| crystal | case | functional | remark | result |
|---|---|---|---|---|
| CN adsorbed on Ru(0001) precovered with 9.8 O per nm² | 1.02 nm² cell | r2SCAN+rVV10//rev-vdW-DF2 | the same calculation in rev-vdW-DF2 missed its lab check on clean surfaces | ΔE_form with CH4, NH3 and H2 gases as the energy reference 2.89 eV; coverage-induced change in adsorption energy from the clean surface (positive if weaker) 1.08 eV |
| interstitial O in amorphous Ga-Zn oxide (Ga:Zn = 2:1) | at a site where it rests at charge 0 as a peroxide ion, with O bonded to Ga at 2.06 Å, Ga at 2.22 Å, and O bonded to Ga at 1.95 Å, Ga at 2.08 Å, Fermi level at the conduction band minimum, against ½O2 | DD-PBE0 | a learned potential made the glass; not checked against measurements, and a related check on crystals missed; a single hole may be bound too weakly; one site in one model | formation energy at charge -1 -0.50 eV |
| CH3N(CH)CH2CH2N(CH3)CH3 on the mixed aluminum/nickel-terminated NiAl (110) surface | - | r2SCAN+rVV10//rev-vdW-DF2 | the same calculation in rev-vdW-DF2 missed its lab check | ΔE_form with CH4, NH3 and H2 gases as the energy reference 6.16 eV |
| cyclo[C(CHCH)CHCHCHCHCH] adsorbed on Mo(111) | - | r2SCAN+rVV10//rev-vdW-DF2 | the same calculation in rev-vdW-DF2 missed its lab check | ΔE_f [CH4(g)/H2(g) reference] 7.10 eV |
| interstitial O near the interface of amorphous SiO2 on amorphous InGaZnO4 | 1.1 Å into the amorphous InGaZnO4 from interface 2, bonded to 3 In at charge +2, bonded to 1 Ga + 2 Zn at charge -2, Fermi level at the VBM of amorphous InGaZnO4, against O2 molecules | HISS | one site in one model; the defect moves or rebonds away from this site; not converged with the cell's size; not checked against measurements | formation energy of the defect with charge q = +2 -1.96 eV |
| O at an interstitial site in amorphous In-Ga-Zn oxide (In:Ga:Zn = 2:1:1 at. ratio) | at a site where it rests at charge 0 as a peroxide ion, with O bonded to Ga at 2.09 Å, In at 2.29 Å, and O bonded to In at 2.18 Å, In at 2.19 Å, Fermi level at the conduction band minimum, against ½O2 | DD-PBE0 | a learned potential made the glass; not checked against measurements, and a related check on crystals missed; one site in one model | formation energy at charge 0 0.87 eV; formation energy at charge -2 -1.49 eV |
| cyclo[CCH(O)CH2CH2CCHCH2CH2](ads) on Ir(111) | - | rev-vdW-DF2 | this method missed its lab check | ΔE_form with H2O, CH4 and H2 gases as the energy reference 6.71 eV |
| Ti(N(CH3)2)3Cp adsorbed on Si-terminated C49-TiSi2(021) (axes a < c < b) | - | r2SCAN+rVV10//rev-vdW-DF2 | the same calculation in rev-vdW-DF2 missed its lab check | E_form vs. Ti(N(CH3)2)3Cp(g) -1.40 eV; E_form using solid Ti and CH4, NH3 and H2 gases as references 9.27 eV |
| CCCC adsorbate on CoSi2(111), Si-terminated | - | RPBE//rev-vdW-DF2 | the same calculation in rev-vdW-DF2 missed its lab check; the surface itself rearranges | ΔE_f [CH4(g)/H2(g) reference] 9.02 eV |
| interstitial O in amorphous In-Ga-Zn oxide (In:Ga:Zn = 1:3:2) | at a site where it rests at charge 0 as a peroxide ion, with O bonded to Ga at 1.87 Å, Zn at 2.06 Å, Zn at 2.44 Å, and O bonded to Zn at 1.94 Å, Zn at 1.99 Å, Fermi level at the conduction band minimum, against ½O2 | HSE06 (relaxed in HSE06) | a learned potential made the glass; not checked against measurements, and a related check on crystals missed; one site in one model | formation energy at charge 0 1.07 eV; formation energy at charge -1 0.55 eV; formation energy at charge -2 -1.14 eV |
| cyclo[CCH(O)CH2CH2CCHCH2CH](ads) on Rh(111) | - | r2SCAN+rVV10//rev-vdW-DF2 | the same calculation in rev-vdW-DF2 missed its lab check; the slab's lower magnetic state isn't used | ΔE_form with H2O, CH4 and H2 gases as the energy reference 7.99 eV |
| interstitial F in amorphous InGaZnO4 of low density (5.53 g/cm³) | at a site where it rests at charge -1 as a fluoride ion, with F bonded to In at 2.20 Å, In at 2.20 Å, Zn at 2.30 Å, Fermi level at the conduction band minimum, against ½F2 | HSE06 (relaxed in HSE06) | a learned potential made the glass; not checked against measurements; one site in one model | formation energy at charge -1 -3.23 eV |
| F_O defect in a-In-Zn-O (In/Zn = 1/3) | at an O site originally bonded to Zn at 1.95 Å, Zn at 1.99 Å, Zn at 2.04 Å, In at 2.08 Å, Fermi level at the conduction band minimum, against ½F2 and ½O2 | DFT-r2SCAN | a learned potential made the glass; not checked against measurements; one site in one model; may include the glass's own relaxation; the ion has left its site, so it's more like an interstitial near a neutral vacancy; in a larger cell the conduction band may take its electrons | formation energy at charge -1 0.52 eV |
| RuO(OH) adsorbed on Al-terminated RuAl(100) | - | optB88-vdW//rev-vdW-DF2 | the same calculation in rev-vdW-DF2 missed its lab check | formation energy relative to Ru(s), H2O(g) and H2(g) -0.90 eV |
| F_i in a-In-Zn-O (In:Zn = 1:1) | at a site where it rests at charge -1 as a fluoride ion, with F bonded to In at 2.14 Å, In at 2.29 Å, Fermi level at the conduction band minimum, against ½F2 | DFT-HSE06 | a learned potential made the glass; not checked against measurements; one site in one model | formation energy at charge -1 -3.04 eV |
| interstitial O2 in an amorphous In–Ga–Zn oxide with atomic ratio In:Ga:Zn = 1:2:1 | at a site beside a void where it rests at charge 0 as a triplet O2 molecule, with O bonded to Zn at 2.37 Å, and O bonded to no metal, Fermi level at the conduction band minimum, against O2 gas | DFT-HSE06 | a learned potential made the glass; not checked against measurements, and a related check on crystals missed; without dispersion; one site in one model; includes a lasting rearrangement of the glass | formation energy at charge 0 1.24 eV; formation energy at charge -1 0.42 eV; formation energy at charge -2 -0.26 eV |
| CH3N(CH3)CH2CHN(CH)CH3 on the mixed aluminum/cobalt-terminated CoAl (110) surface | - | rev-vdW-DF2 | this method missed its lab check | ΔE_form with CH4, NH3 and H2 gases as the energy reference 5.09 eV |
| C2H5/RhSi(011) (MnP-type, Si-terminated, axes b < a < c) | - | r2SCAN+rVV10//rev-vdW-DF2 | the same calculation in rev-vdW-DF2 missed its lab check | ΔE_f [CH4(g)/H2(g) reference] 0.45 eV |
| substitutional fluorine impurity (F_O) in amorphous In-Ga-Zn-O of composition In:Ga:Zn = 2:2:1 | at an O site originally bonded to Zn at 1.98 Å, Zn at 1.99 Å, In at 2.13 Å, In at 2.33 Å, Fermi level at the conduction band minimum, against ½F2 and ½O2 | DD-PBE0 | a learned potential made the glass; not checked against measurements; one site in one model | formation energy at charge +1 -0.62 eV; formation energy at charge -1 -0.69 eV |
| interstitial F in amorphous In-Ga-Zn oxide (In:Ga:Zn = 3:1:2) | at a site where it rests at charge -1 as a fluoride ion, with F bonded to In at 2.09 Å, In at 2.30 Å, In at 2.56 Å, Fermi level at the conduction band minimum, against ½F2 | DFT-HSE06 | a learned potential made the glass; not checked against measurements; one site in one model | formation energy at charge -1 -2.69 eV |
| O-vacancy defect near the interface of an amorphous HfO2 film on amorphous InGaZnO4 | 0.9 Å into the amorphous InGaZnO4 from interface 2, at a site bonded to 2 Ga + 1 Hf, Fermi level at the VBM of amorphous InGaZnO4, against O2 molecules | DFT-HSE06 | one site in one model; not checked against measurements | formation energy of the defect with charge q = 0 4.50 eV |
| SiH2 adsorbed on W(110) | - | r2SCAN+rVV10//rev-vdW-DF2 | the same calculation in rev-vdW-DF2 missed its lab check | ΔE_f [SiH4(g)/H2(g) reference] -2.27 eV |
| O_i in a-In-Zn-O (In:Zn = 1:5) | at a site where it rests at charge 0 as a peroxide ion, with O bonded to In at 2.13 Å, In at 2.44 Å, and O bonded to Zn at 1.97 Å, Zn at 2.07 Å, In at 2.22 Å, Fermi level at the conduction band minimum, against ½O2 | DD-PBE0 | a learned potential made the glass; not checked against measurements, and a related check on crystals missed; one site in one model | formation energy at charge 0 0.84 eV; formation energy at charge -2 -1.75 eV |
| OH adsorbate on Mo3Si(110), Si-terminated | - | optB88-vdW//rev-vdW-DF2 | the same calculation in rev-vdW-DF2 missed its lab check | ΔE_f [H2O(g)/H2(g) reference] -0.86 eV |
| H interstitial near the interfaces of a HfO2/SiO2/Si(001) gate stack | 0.7 Å into the Si from interface 1, the upper (001) face of Si against SiO2, bonded to 2 Si at charge +1, bonded to 1 Si at charge -1, Fermi level at the VBM of Si, against H2 molecules | DFT-r2SCAN | one site in one model; not checked against measurements | formation energy of the defect with charge q = +1 0.61 eV; formation energy of the defect with charge q = 0 1.23 eV; formation energy of the defect with charge q = -1 1.92 eV |
| N_O defect in a-Ga-Zn-O (Ga/Zn = 1/5) | at an O site originally bonded to Zn at 1.89 Å, Zn at 1.94 Å, Zn at 1.96 Å, Zn at 2.19 Å, Fermi level at the conduction band minimum, against ½N2 and ½O2 | DD-PBE0 | a learned potential made the glass; not checked against measurements, and a related check on crystals missed; a single hole may be bound too weakly; one site in one model | formation energy at charge 0 4.48 eV |
| Ta((CH3)3CNH2)(NH) adsorbed on N-terminated ε-TaN(10-11) | - | optB88-vdW//rev-vdW-DF2 | the same calculation in rev-vdW-DF2 missed its lab check | E_form using solid Ta and CH4, NH3 and H2 gases as references 0.06 eV |
| adsorbed CF3C(O)CC(CF)O on Cu(111) | - | r2SCAN+rVV10//rev-vdW-DF2 | the same calculation in rev-vdW-DF2 missed its lab check | formation energy (gas-phase reference states: H2O, CH4, HF, H2) 11.36 eV |
| interstitial O2 in an amorphous In–Ga–Zn oxide with atomic ratio In:Ga:Zn = 4:1:1 | at a site beside a void where it rests at charge 0 as a triplet O2 molecule, with O bonded to no metal, and O bonded to In at 2.48 Å, Fermi level at the conduction band minimum, against O2 gas | HISS | a learned potential made the glass; not checked against measurements, and a related check on crystals missed; without dispersion; one site in one model | formation energy at charge 0 1.49 eV |
| SiI2CH3 adsorbed on Si-terminated ZrSi2(021) (axes c < a < b) | - | optB88-vdW//rev-vdW-DF2 | the same calculation in rev-vdW-DF2 missed its lab check | formation energy (gas-phase reference states: CH4, SiH4, HI, H2) -2.69 eV |
| CH3C(CH)CH2 on the mixed aluminum/iridium-terminated IrAl (110) surface | - | rev-vdW-DF2 | this method missed its lab check | ΔE_f [CH4(g)/H2(g) reference] 3.18 eV |
| CH2C(CH2)NH adsorbed on θ-CuAl2(001) with Al termination | - | optB88-vdW//rev-vdW-DF2 | the same calculation in rev-vdW-DF2 missed its lab check; the surface itself rearranges | ΔE_form with CH4, NH3 and H2 gases as the energy reference 1.48 eV |